First-principles data

r2SCAN+D3(BJ) gives N (space group #20) (at 2 GPa) a volume of 15.7 Å³/atom.
rev-vdW-DF2 gives TaPt2S2Se4 (space group P3m1) (-1% uniaxial strain along [11-20]) a volume of 21.1 Å³/atom.
PBEsol gives Zr₂S (space group #194) (at 7.5 GPa) a volume of 18.7 Å³/atom.
HSE06 predicts that AgGaSe₂O₈ (space group #12) (uniaxial strain ε = +3.6% along [001]) has a volume of 14.6 Å³/atom.